DFT results

According to PBE, a neutral N-on-B antisite in a sheet of BN (32-atom cell) has an electron affinity of 1.2 eV.
According to r2SCAN, a cubic RuTe2(001) slab (9.6 Å thick) has an electron affinity of 4.3 eV.
At the HSE06 level, a zincblende TeZn(110) slab (8.7 Å thick) shows an electron affinity of 3.1 eV. When TeZn (F-43m) is measured, the electron affinity is 3.5 eV (approximate value).
According to PW91, the (010) surface of GaAlS3 in C2/m (5.4 Å film) (remark: doubtful: the cells may differ in a second way, such as a distortion that only some of them made, so their differences needn't come from the stated change) has an electron affinity of 4.0 eV.
At the r2SCAN level, a HfO6SnSr2(100) slab in I4/m (5.8 Å thick) shows an electron affinity of 2.1 eV.
According to MS2, a tetragonal HfO2(100) slab (8.8 Å thick) has an electron affinity of 1.7 eV. In the lab, HfO2 (phase not stated) shows an electron affinity of 2.7 eV.
According to r2SCAN, an In2O6W(001) slab in P42/mnm (9.6 Å thick) has an electron affinity of 3.1 eV.
At the PBEsol level, a CGe2Si3(100) slab in I-4m2 (3.6 Å thick) shows an electron affinity of 4.2 eV.
According to LDA, an AsNa3S4(001) slab in I-43m (7.0 Å thick) has an electron affinity of 4.2 eV.
According to PW91, the (100) surface of BPS4 in I-4 (5.3 Å film) has an electron affinity of 3.5 eV.
According to PBE, an AgAl2CuO4(11-20) slab in P-6m2 (7.3 Å thick) has an electron affinity of 3.6 eV.
According to PBEsol, an ultrathin sheet of S4Se3TeZr4 has an electron affinity of 5.3 eV.